Relaxed structures from a DFT study of a Si vacancy near the interface of SiO2 on Si(111)

They can include metastable forms and reference structures, such as a clean host or a free molecule. Learned potentials proposed many of the starting structures, and made any amorphous part.

A periodic cell (H6O85Si181, charge +2), relaxed in HSE06:
272
Lattice="11.5491 0 0 0 13.3358 0 -0.2515 0.7446 30.4363" pbc="T T T"
H 1.852 11.66 0.281
Si 9.548 3.722 0.508
Si 7.601 0.31 0.618
Si 11.025 0.542 0.593
Si 9.575 10.268 0.645
Si 4.25 0.723 0.704
Si 1.975 3.555 0.667
Si 0.076 7.05 0.719
Si 3.706 7.091 0.718
Si 5.575 10.332 0.656
Si 5.699 3.75 0.782
Si 7.632 6.899 0.832
Si 7.654 2.562 1.383
Si 11.496 2.63 1.447
Si 7.581 9.197 1.364
Si 1.9 5.806 1.476
Si 9.657 5.904 1.483
Si 1.826 10.824 1.526
Si 9.473 12.445 1.519
Si 5.737 12.482 1.546
Si 5.635 5.964 1.585
Si 3.691 9.31 1.609
Si 11.524 9.298 1.571
Si 3.83 2.692 1.772
Si 1.841 12.193 3.643
Si 11.485 2.441 3.811
Si 7.649 2.455 3.773
Si 1.873 5.752 3.841
Si 9.59 5.756 3.83
Si 7.612 9.12 3.765
Si 5.682 5.782 3.907
Si 3.813 9.087 3.928
Si 11.427 9.077 3.898
Si 9.55 12.449 3.872
Si 5.677 12.465 3.9
Si 3.784 2.432 4.042
Si 1.83 1.181 4.485
Si 9.551 1.345 4.601
Si 7.641 4.666 4.59
Si 11.501 4.653 4.639
Si 1.845 7.985 4.627
Si 9.504 7.974 4.626
Si 7.616 11.32 4.618
Si 5.754 1.341 4.665
Si 3.766 4.679 4.723
Si 5.735 7.996 4.671
Si 3.764 11.305 4.677
Si 11.458 11.294 4.655
Si 1.837 1.259 6.901
Si 5.727 1.33 7.011
Si 9.555 1.339 6.966
Si -0.058 4.657 6.985
Si 3.777 4.671 7.045
Si 7.639 4.672 6.954
Si 1.851 7.986 6.977
Si 5.719 8.007 7.015
Si 9.535 7.99 6.988
Si 3.772 11.337 7.024
Si 7.628 11.324 6.979
Si 11.466 11.331 6.998
Si 1.849 3.503 7.724
Si 9.552 3.56 7.745
Si 3.776 0.227 7.771
Si 7.644 0.208 7.763
Si 11.46 0.211 7.769
Si 5.725 3.561 7.757
Si 3.778 6.9 7.78
Si 7.624 6.879 7.794
Si 11.476 6.885 7.76
Si 1.836 10.206 7.761
Si 5.705 10.228 7.784
Si 9.546 10.212 7.774
Si 1.853 3.53 10.088
Si 5.733 3.56 10.101
Si 9.554 3.565 10.094
Si -0.06 6.891 10.116
Si 3.781 6.891 10.121
Si 1.831 10.204 10.11
Si 5.707 10.232 10.136
Si 9.555 10.225 10.135
Si 7.634 13.544 10.114
Si 3.775 13.569 10.139
Si 11.457 13.55 10.129
Si 7.625 6.89 10.151
Si -0.087 2.446 10.872
Si 7.648 2.43 10.876
Si 3.8 2.478 10.876
Si 1.863 5.759 10.883
Si 5.69 5.766 10.911
Si 9.566 5.787 10.884
Si -0.087 9.099 10.941
Si 3.767 9.116 10.874
Si 7.633 9.123 10.919
Si 1.838 12.425 10.872
Si 9.532 12.442 10.945
Si 5.706 12.451 10.92
Si 7.663 2.428 13.223
Si -0.08 2.454 13.214
Si 3.816 2.511 13.223
Si 1.877 5.771 13.249
Si 9.583 5.797 13.228
Si 3.762 9.12 13.21
Si 1.83 12.412 13.216
Si 5.686 5.761 13.266
Si -0.099 9.097 13.315
Si 7.64 9.134 13.276
Si 5.705 12.457 13.285
Si 9.505 12.455 13.318
Si 1.886 1.339 13.824
Si 7.662 4.661 13.921
Si 5.694 8.011 13.936
Si 5.714 1.373 14.006
Si -0.054 4.668 14.009
Si 1.866 7.993 14.029
Si 3.766 11.327 14.005
Si 9.574 1.355 14.096
Si 9.512 7.979 14.121
Si 11.429 11.339 14.051
Si 3.766 4.695 14.172
Si 7.589 11.326 14.171
Si 1.93 1.323 16.107
Si 7.689 4.632 16.232
Si 5.691 8.019 16.25
Si 5.711 1.391 16.349
Si 3.734 11.321 16.349
Si -0.021 4.69 16.353
Si 1.88 8.008 16.382
Si 11.37 11.341 16.408
Si 9.606 1.386 16.485
Si 9.476 7.919 16.512
Si 3.769 4.714 16.615
Si 7.544 11.312 16.59
Si 0.069 13.602 17.044
Si 3.796 13.559 17.009
Si 1.812 3.431 17.129
Si 5.794 3.621 17.142
Si 7.447 6.766 17.135
Si 1.761 10.249 17.064
Si 7.609 13.625 17.145
Si 9.613 3.658 17.213
Si -0.038 6.903 17.151
Si 3.851 7.033 17.293
Si 5.553 10.136 17.252
Si 9.485 10.139 17.286
H 3.742 13.59 18.488
O 0.541 13.78 18.623
O 1.519 2.981 18.703
O 6.128 3.862 18.748
O 6.915 6.446 18.685
O 1.644 10.279 18.693
O 7.431 0.525 18.766
O 9.72 3.897 18.848
O 4.136 7.434 18.891
O 5.24 9.837 18.862
O 9.542 9.924 18.93
Si 1.194 1.622 19.523
Si 0.164 6.808 19.484
Si 6.56 5.157 19.629
Si 4.532 8.722 19.833
H 1.201 5.826 19.872
O 10.246 6.263 20.011
O 7.987 11.668 20.041
O 0.598 8.271 20.089
Si 1.609 9.547 20.122
Si 8.027 13.272 20.128
O 2.543 1.096 20.24
Si 9.517 4.814 20.179
Si 8.9 10.374 20.343
O 9.53 13.797 20.335
O 7.926 4.892 20.445
O 3.135 9.183 20.498
O 0.131 1.896 20.701
O 5.315 5.37 20.656
O 7.975 9.252 21.035
O 5.522 8.504 21.121
O 1.111 10.642 21.19
Si 10.638 0.89 21.416
O 10.048 10.717 21.402
O 7.18 13.762 21.376
O 4.764 1.404 21.53
O 10.141 4.152 21.494
Si 3.167 1.473 21.669
O -0.158 12.895 21.922
Si 6.702 9.176 22.025
Si -0.122 11.284 21.982
O 2.711 2.965 22.114
Si 5.184 5.512 22.259
Si 6.031 0.881 22.363
O 10.026 1.777 22.635
O 1.387 6.83 22.582
O 6.302 10.641 22.596
O 6.625 6.094 22.677
O 3.939 6.442 22.744
Si 10.433 3.343 22.84
O 2.647 13.784 22.822
H 0.596 7.226 22.947
O 5.112 4.109 23.063
O 0.418 3.441 23.243
O 6.63 2.021 23.326
O 5.574 13.006 23.303
O 7.096 8.421 23.426
Si 1.984 3.397 23.498
O 0.006 10.833 23.518
Si 2.552 6.344 23.591
Si 6.032 11.585 23.868
Si 7.015 6.915 23.99
Si 6.007 3.271 24.101
O 9.68 4.018 24.089
O 2.446 4.812 24.058
Si 2.266 0.719 24.373
O 2.343 2.305 24.639
O 8.411 6.342 24.613
O 0.746 13.619 24.652
O 7.213 4.066 24.798
O 4.823 11.068 24.802
Si 0.716 10.58 24.925
O 2.295 10.881 24.929
O 7.321 11.775 24.855
H 9.843 13.111 24.853
Si 8.636 4.776 25.016
O 2.385 7.144 25.005
O 5.799 6.672 25.061
O 5.053 2.809 25.328
O 0.582 9.021 25.28
O 3.288 13.259 25.338
Si 3.534 11.677 25.555
Si 11.106 13.058 25.583
O 0.001 11.551 26.006
Si 1.488 7.95 26.069
Si 7.533 12.027 26.433
O 9.096 4.665 26.575
Si 5.732 6.285 26.628
O 7.541 13.599 26.82
Si 5.089 3.251 26.869
O 8.929 11.351 26.9
O 10.961 13.956 26.925
O 5.751 4.715 26.998
O 0.376 7.159 26.977
O 7.066 6.977 27.181
O 2.494 8.621 27.152
O 3.746 11.474 27.157
O 4.388 6.82 27.322
O 6.364 11.356 27.297
O 3.618 3.282 27.533
O 5.918 2.168 27.733
O 10.945 3.167 27.769
Si 9.434 3.749 27.849
O 10.627 9.412 27.751
Si 7.306 1.392 27.937
O 8.497 2.449 27.856
Si -0.055 1.668 27.987
O 1.547 1.734 28.004
Si 3.779 8.138 27.993
O 4.925 9.266 27.97
Si 5.006 10.873 27.967
O 9.504 7.082 28.11
Si 10.93 7.839 28.057
Si 9.301 10.291 28.05
O 8.068 9.249 28.2
Si 7.995 7.638 28.276
Si 2.683 2.659 28.653
O 9.277 4.481 29.299
O 7.298 0.77 29.443
O 11.003 1.11 29.461
O 2.025 3.852 29.542
O 0.029 7.735 29.533
O 3.379 7.826 29.524
O 9.471 11.087 29.453
O 5.013 11.35 29.511
O 3.539 1.605 29.611
H 5.249 4.431 29.745
O 7.317 7.256 29.68

A periodic cell (H6O85Si181, charge +1, net moment 1 μB), relaxed in HSE06:
272
Lattice="11.5491 0 0 0 13.3358 0 -0.2515 0.7446 30.4363" pbc="T T T"
Si 9.532 3.733 0.529
Si 7.62 0.282 0.645
Si 1.956 3.54 0.736
Si 0.062 7.029 0.732
Si 3.73 7.05 0.728
Si 9.595 10.344 0.67
Si 5.6 10.413 0.687
Si 11.506 0.387 0.84
Si 5.718 3.748 0.778
Si 7.631 6.953 0.846
Si 3.753 0.526 0.922
Si 1.848 10.66 1.229
Si 7.592 9.255 1.345
Si 7.651 2.554 1.375
Si 11.434 2.639 1.42
Si 1.898 5.803 1.476
Si 9.629 5.913 1.472
Si 3.735 9.279 1.549
Si 11.506 9.27 1.536
Si 5.667 12.601 1.488
Si 9.559 12.553 1.473
Si 5.66 5.949 1.573
Si 3.882 2.676 1.724
Si 1.867 12.931 2.135
Si 7.61 9.156 3.741
Si 7.635 2.485 3.759
Si 11.469 2.486 3.767
Si 1.863 5.777 3.836
Si 9.583 5.779 3.817
Si 5.699 12.534 3.828
Si 9.536 12.512 3.818
Si 5.665 5.82 3.895
Si 3.759 9.103 3.867
Si 11.44 9.118 3.863
Si 3.776 2.485 3.989
Si 1.834 1.153 4.29
Si 9.551 1.391 4.597
Si 7.63 4.7 4.586
Si 11.496 4.676 4.637
Si 1.823 8.002 4.633
Si 9.507 8.004 4.612
Si 7.628 11.341 4.62
Si 5.735 1.39 4.661
Si 3.759 4.711 4.72
Si 5.729 8.049 4.658
Si 3.994 11.24 4.74
Si 11.366 11.307 4.672
Si 1.83 1.215 6.776
Si 7.632 4.683 6.944
Si 5.726 1.345 6.998
Si 9.549 1.354 6.953
Si 3.767 4.677 7.034
Si 11.484 4.666 6.974
Si 1.843 7.993 6.977
Si 5.705 8.017 7.001
Si 9.53 8.001 6.973
Si 7.627 11.346 6.972
Si 11.454 11.344 6.995
Si 3.756 11.352 7.045
Si 11.461 0.226 7.743
Si 3.767 0.254 7.747
Si 1.842 3.473 7.665
Si 9.546 3.572 7.742
Si 7.64 0.228 7.763
Si 5.718 3.574 7.754
Si 3.768 6.903 7.779
Si 7.618 6.89 7.783
Si 11.466 6.892 7.759
Si 1.818 10.207 7.761
Si 5.72 10.228 7.784
Si 9.534 10.215 7.778
Si 1.846 3.517 10.046
Si 5.728 3.566 10.096
Si 9.547 3.574 10.09
Si -0.068 6.897 10.113
Si 3.775 6.895 10.119
Si 7.617 6.898 10.143
Si 1.823 10.212 10.111
Si 5.697 10.241 10.141
Si 9.547 10.231 10.139
Si 3.762 13.578 10.121
Si 7.629 13.553 10.111
Si 11.457 13.56 10.109
Si 7.643 2.438 10.878
Si 3.792 2.483 10.866
Si 11.457 2.451 10.864
Si 1.855 5.75 10.863
Si 5.685 5.772 10.91
Si 9.558 5.795 10.887
Si 3.757 9.12 10.877
Si 7.626 9.127 10.921
Si 11.455 9.103 10.945
Si 1.831 12.433 10.869
Si 5.696 12.463 10.912
Si 9.53 12.452 10.937
Si 7.658 2.431 13.225
Si -0.086 2.455 13.208
Si 3.809 2.512 13.215
Si 1.871 5.766 13.236
Si 9.576 5.802 13.233
Si 3.756 9.121 13.213
Si 1.824 12.415 13.215
Si 5.681 5.762 13.266
Si -0.105 9.098 13.32
Si 7.632 9.134 13.28
Si 5.695 12.462 13.28
Si 9.503 12.458 13.314
Si 1.88 1.341 13.822
Si 7.657 4.663 13.93
Si 5.687 8.01 13.942
Si 5.708 1.375 14.008
Si -0.059 4.668 14.009
Si 1.86 7.988 14.027
Si 3.76 11.329 14.01
Si 9.57 1.356 14.1
Si 9.505 7.982 14.136
Si 11.424 11.34 14.056
Si 3.759 4.694 14.168
Si 7.581 11.33 14.162
Si 1.925 1.32 16.103
Si 7.686 4.629 16.243
Si 5.686 8.011 16.257
Si 5.707 1.387 16.352
Si -0.023 4.684 16.356
Si 1.874 8.002 16.383
Si 3.728 11.317 16.356
Si 11.363 11.337 16.414
Si 9.602 1.379 16.492
Si 9.467 7.921 16.535
Si 3.764 4.708 16.612
Si 7.532 11.308 16.581
Si 0.068 13.597 17.048
Si 3.789 13.558 17.012
Si 1.812 3.423 17.134
Si 5.789 3.617 17.149
Si 1.755 10.243 17.073
Si 9.612 3.65 17.22
Si 7.438 6.758 17.157
Si -0.043 6.897 17.158
Si 7.602 13.615 17.153
Si 3.845 7.025 17.298
Si 5.545 10.127 17.259
Si 9.47 10.149 17.301
H 3.729 13.599 18.491
O 0.557 13.767 18.621
O 1.534 2.965 18.708
O 6.898 6.433 18.703
O 1.648 10.271 18.702
O 7.42 0.492 18.774
O 6.116 3.853 18.756
O 9.729 3.886 18.853
O 4.13 7.419 18.898
O 5.24 9.82 18.87
O 9.506 9.979 18.949
Si 1.199 1.608 19.532
Si 0.163 6.799 19.49
Si 6.553 5.139 19.65
Si 4.536 8.704 19.844
H 1.201 5.819 19.879
O 10.246 6.253 20.013
O 0.595 8.265 20.085
Si 1.61 9.538 20.132
O 7.933 11.674 20.145
Si 9.522 4.799 20.189
Si 8.009 13.282 20.159
O 2.533 1.078 20.27
O 9.534 13.76 20.321
O 7.931 4.872 20.444
Si 8.878 10.387 20.382
O 3.138 9.172 20.505
O 0.114 1.889 20.686
O 5.319 5.333 20.692
O 5.532 8.471 21.123
O 7.982 9.228 21.051
O 1.105 10.627 21.201
O 7.192 0.542 21.382
Si 10.632 0.875 21.407
O 10.046 10.717 21.424
O 10.151 4.144 21.502
O 4.744 1.399 21.566
Si 3.147 1.467 21.705
O -0.147 12.893 21.92
Si 6.711 9.127 22.047
Si -0.12 11.283 22.001
O 2.7 2.972 22.114
Si 5.197 5.477 22.301
Si 6.018 0.884 22.395
O 9.997 1.757 22.612
O 1.429 6.919 22.58
O 6.303 10.579 22.628
O 6.651 6.04 22.699
Si 10.422 3.314 22.845
O 3.963 6.431 22.771
O 2.607 13.798 22.865
H 0.654 7.337 22.955
O 5.109 4.087 23.122
O 0.407 3.377 23.248
O 5.585 12.945 23.249
O 6.565 1.978 23.435
O 7.118 8.36 23.434
Si 1.973 3.398 23.503
O 0.014 10.848 23.537
Si 2.561 6.369 23.599
Si 6.039 11.552 23.88
O 2.387 4.837 24.029
Si 7.04 6.858 24.018
O 9.667 3.98 24.09
Si 5.983 3.259 24.196
Si 2.272 0.744 24.433
O 8.434 6.294 24.648
O 2.376 2.335 24.651
O 4.822 11.063 24.814
O 0.761 13.66 24.775
O 7.227 4.028 24.856
Si 0.722 10.6 24.95
O 2.295 10.924 24.944
O 7.328 11.763 24.857
O 2.394 7.149 25.02
H 9.868 13.186 24.972
Si 8.659 4.727 25.067
O 5.82 6.611 25.079
O 0.608 9.035 25.281
O 5.019 2.865 25.431
O 3.332 13.279 25.353
Si 3.549 11.693 25.58
Si 11.123 13.084 25.712
O -0.001 11.546 26.039
Si 1.495 7.957 26.086
Si 7.535 12.009 26.443
O 9.18 4.612 26.599
Si 5.759 6.277 26.665
O 7.516 13.575 26.831
O 8.937 11.345 26.906
Si 5.103 3.269 26.988
O 0.371 7.173 26.978
O 5.817 4.721 27.083
O 10.982 13.895 27.101
O 7.071 7.032 27.183
O 2.502 8.619 27.169
O 3.757 11.475 27.175
O 4.398 6.823 27.312
O 6.367 11.308 27.28
O 3.679 3.344 27.716
O 5.908 2.127 27.785
O 8.461 2.439 27.828
O 10.639 9.422 27.778
O 1.597 1.835 27.862
Si 9.431 3.705 27.914
Si 7.302 1.36 27.968
O 10.916 3.08 27.974
Si 3.783 8.124 28.015
O 4.913 9.265 28.02
Si 5.015 10.872 27.996
Si 0.033 1.615 28.145
O 9.5 7.094 28.114
Si 10.93 7.844 28.073
Si 9.319 10.312 28.083
O 8.085 9.272 28.242
Si 7.999 7.663 28.299
Si 2.665 2.653 28.742
O 9.19 4.496 29.315
O 7.343 0.736 29.46
O 0.031 7.718 29.543
O 3.377 7.774 29.531
O 9.488 11.127 29.467
O 5.05 11.378 29.523
O -0.155 1.012 29.643
O 1.954 3.853 29.593
O 3.331 1.544 29.738
H 5.307 4.494 29.737
O 7.309 7.282 29.695
H 1.607 11.871 30.242

A periodic cell (H6O85Si181), relaxed in HSE06:
272
Lattice="11.5491 0 0 0 13.3358 0 -0.2515 0.7446 30.4363" pbc="T T T"
Si 9.485 3.723 0.523
Si 7.597 0.287 0.643
Si 1.947 3.563 0.734
Si 11.498 6.92 0.707
Si 9.469 10.341 0.678
Si 11.487 0.418 0.848
Si 5.714 3.864 0.773
Si 3.609 7.222 0.818
Si 5.414 10.434 0.779
Si 3.802 0.623 0.922
Si 7.577 6.997 0.866
H 0.905 9.908 0.906
Si 7.611 2.562 1.366
Si 11.405 2.676 1.413
Si 7.464 9.286 1.385
Si 1.855 5.82 1.478
Si 9.534 5.866 1.487
Si 11.322 9.118 1.473
Si 5.656 12.626 1.512
Si 9.555 12.557 1.463
Si 5.592 6.059 1.604
Si 3.912 2.767 1.713
Si 3.545 9.429 1.858
Si 1.89 13.294 2.177
Si 2.166 11.245 3.157
Si 7.682 2.399 3.75
Si 11.466 2.565 3.767
Si 9.575 5.744 3.826
Si 1.908 5.756 3.841
Si 11.479 8.968 3.818
Si 7.664 9.152 3.773
Si 9.705 12.427 3.798
Si 5.758 5.769 3.911
Si 5.778 12.462 3.854
Si 3.862 2.537 3.982
Si 3.982 8.978 4.07
Si 1.864 1.347 4.268
Si 0.093 11.182 4.463
Si 5.765 1.334 4.642
Si 9.624 1.326 4.563
Si 7.676 4.597 4.584
Si 11.508 4.716 4.644
Si 9.532 7.946 4.593
Si 1.916 7.963 4.637
Si 7.742 11.36 4.596
Si 3.825 4.727 4.726
Si 5.896 7.926 4.741
Si 3.942 11.228 4.679
Si 1.882 1.232 6.744
Si 9.604 1.322 6.924
Si 7.678 4.652 6.946
Si 0.03 11.296 6.851
Si 5.768 1.323 6.983
Si -0.027 4.658 6.98
Si 3.817 4.668 7.04
Si 1.89 7.964 6.98
Si 9.584 7.98 6.961
Si 3.826 11.329 7.009
Si 7.698 11.325 6.95
Si 5.79 7.984 7.062
Si 3.804 0.228 7.719
Si 7.69 0.205 7.74
Si 1.886 3.468 7.659
Si 5.761 3.547 7.749
Si 9.594 3.538 7.73
Si 1.897 10.189 7.742
Si 9.636 10.217 7.704
Si -0.022 13.511 7.666
Si -0.036 6.877 7.767
Si 3.823 6.888 7.786
Si 7.693 6.856 7.808
Si 5.77 10.228 7.767
Si 1.889 3.508 10.038
Si 5.769 3.549 10.091
Si 9.593 3.55 10.08
Si -0.025 6.883 10.118
Si 3.82 6.882 10.122
Si 1.875 10.196 10.092
Si 5.758 10.227 10.117
Si 9.618 10.222 10.082
Si -0.04 13.528 10.051
Si 7.674 13.539 10.089
Si 3.803 13.566 10.097
Si 7.68 6.872 10.157
Si -0.046 2.419 10.836
Si 7.684 2.421 10.869
Si 3.831 2.468 10.858
Si 1.899 5.737 10.864
Si 5.732 5.757 10.906
Si 9.612 5.767 10.897
Si -0.044 9.095 10.932
Si 3.813 9.112 10.863
Si 7.692 9.12 10.89
Si 1.875 12.417 10.851
Si 9.581 12.435 10.904
Si 5.739 12.45 10.892
Si -0.05 2.436 13.187
Si 7.692 2.421 13.216
Si 3.841 2.502 13.208
Si 1.907 5.756 13.234
Si 9.616 5.784 13.238
Si 3.797 9.114 13.2
Si 1.857 12.405 13.2
Si 5.717 5.753 13.261
Si -0.068 9.091 13.307
Si 7.68 9.128 13.254
Si 9.541 12.448 13.286
Si 5.73 12.455 13.262
Si 1.913 1.329 13.819
Si 7.69 4.652 13.927
Si 5.731 8.006 13.928
Si 5.74 1.367 14
Si -0.021 4.649 14.005
Si 1.898 7.982 14.017
Si -0.095 11.332 14.046
Si 3.794 11.322 13.996
Si 9.603 1.343 14.085
Si 9.542 7.974 14.126
Si 7.618 11.322 14.143
Si 3.795 4.685 14.166
Si 1.946 1.313 16.103
Si 7.704 4.626 16.24
Si 5.713 8.011 16.247
Si 5.729 1.386 16.346
Si 3.75 11.316 16.343
Si 0.002 4.674 16.353
Si 1.901 8.003 16.374
Si 11.377 11.332 16.407
Si 9.623 1.375 16.481
Si 9.493 7.915 16.525
Si 3.787 4.705 16.612
Si 7.555 11.305 16.565
Si 0.085 13.592 17.045
Si 3.812 13.554 17.011
Si 1.833 3.416 17.137
Si -0.016 6.893 17.148
Si 1.774 10.245 17.061
Si 7.622 13.613 17.145
Si 5.81 3.615 17.154
Si 9.629 3.65 17.212
Si 7.461 6.757 17.152
Si 5.565 10.127 17.249
Si 3.868 7.027 17.292
Si 9.482 10.14 17.301
H 3.752 13.592 18.491
O 0.556 13.763 18.625
O 1.548 2.957 18.713
O 6.917 6.436 18.702
O 1.658 10.286 18.692
O 7.428 0.49 18.767
O 6.133 3.857 18.764
O 9.731 3.895 18.848
O 4.147 7.429 18.895
O 5.255 9.829 18.864
O 9.488 9.957 18.952
Si 1.196 1.605 19.535
Si 0.175 6.812 19.482
Si 6.566 5.149 19.653
Si 4.542 8.718 19.837
H 1.207 5.835 19.896
O 10.251 6.269 19.997
O 0.601 8.281 20.078
Si 1.614 9.556 20.122
O 7.933 11.673 20.139
Si 9.532 4.815 20.178
Si 7.997 13.28 20.159
O 2.521 1.07 20.288
O 9.514 13.774 20.344
Si 8.872 10.384 20.385
O 7.942 4.887 20.456
O 3.141 9.187 20.495
O 0.106 1.894 20.684
O 5.332 5.349 20.695
O 5.525 8.495 21.129
O 7.976 9.246 21.093
O 1.108 10.649 21.188
Si 10.62 0.892 21.417
O 10.051 10.726 21.41
O 7.153 13.854 21.374
O 10.177 4.16 21.484
O 4.72 1.399 21.595
Si 3.123 1.467 21.726
O -0.161 12.907 21.93
Si -0.12 11.295 21.995
O 2.668 2.972 22.13
Si 6.689 9.153 22.071
Si 5.179 5.489 22.302
Si 6.006 0.888 22.407
O 9.989 1.787 22.617
O 1.399 6.92 22.6
O 6.274 10.607 22.646
O 6.615 6.067 22.735
Si 10.406 3.348 22.845
O 3.934 6.436 22.759
O 2.58 13.801 22.885
H 0.637 7.357 22.981
O 5.09 4.094 23.114
O 0.382 3.406 23.281
O 5.583 12.971 23.298
O 6.577 2.004 23.409
Si 1.951 3.409 23.521
O 7.063 8.388 23.468
O 0.011 10.847 23.526
Si 2.543 6.378 23.61
Si 6.009 11.562 23.916
O 2.382 4.845 24.043
O 9.623 4.045 24.053
Si 6.973 6.89 24.062
Si 5.97 3.267 24.186
Si 2.242 0.751 24.453
O 2.345 2.343 24.668
O 8.369 6.33 24.69
O 4.782 11.074 24.836
O 0.731 13.662 24.788
O 7.199 4.047 24.858
O 7.279 11.739 24.916
O 2.383 7.162 25.029
Si 0.695 10.607 24.953
O 2.264 10.944 24.967
H 9.835 13.208 24.985
Si 8.625 4.759 25.07
O 5.737 6.653 25.111
O 0.59 9.04 25.277
O 5.006 2.846 25.41
O 3.304 13.296 25.373
Si 3.515 11.71 25.609
Si 11.089 13.091 25.725
O -0.051 11.544 26.032
Si 1.468 7.961 26.094
Si 7.497 12.027 26.495
O 9.174 4.618 26.585
Si 5.678 6.293 26.698
O 7.513 13.607 26.818
O 0.323 7.17 26.949
O 8.902 11.35 26.925
Si 5.068 3.265 26.969
O 5.758 4.726 27.055
O 10.966 13.896 27.117
O 7.003 7.02 27.207
O 2.455 8.617 27.195
O 3.715 11.503 27.202
O 4.339 6.819 27.416
O 6.324 11.41 27.399
O 3.638 3.35 27.676
O 5.879 2.136 27.776
O 8.429 2.466 27.817
O 10.604 9.409 27.816
O 1.582 1.841 27.866
Si 9.413 3.719 27.911
O 4.904 9.283 27.92
Si 7.28 1.378 27.968
O 10.894 3.084 27.965
Si 4.959 10.888 28.041
O 9.439 7.09 28.062
Si 10.879 7.816 28.061
Si 3.748 8.172 28.058
Si 9.275 10.303 28.094
Si 0.019 1.624 28.155
O 8.032 9.271 28.197
Si 7.948 7.666 28.299
Si 2.652 2.671 28.739
O 9.167 4.514 29.303
O 7.327 0.744 29.45
O -0.029 7.597 29.52
O 9.405 11.116 29.477
O 1.943 3.871 29.587
O 3.363 7.994 29.607
O 4.875 11.28 29.595
O -0.155 1.031 29.65
O 3.355 1.585 29.727
H 5.327 4.589 29.729
O 7.29 7.316 29.712
